| crystal | system | theory | remark | effective coordination number CN_eff for cation plane 1, starting from the termination with the higher vacuum level | effective coordination number CN_eff for cation plane 2, starting from the termination with the higher vacuum level | effective coordination number CN_eff for cation plane 3, starting from the termination with the higher vacuum level |
|---|---|---|---|---|---|---|
| Pbcn ZrO2 (111) slab in vacuum (3 cation layers) | indexing cell: 5.0 × 5.6 × 5.2 Å, adsorbates: none | r²SCAN+rVV10 | not checked against measurements; the Pbcn crystal isn't quite a minimum; it may have no barrier to the lower form; only metastable | 4.8 | 5.7 | 4.9 |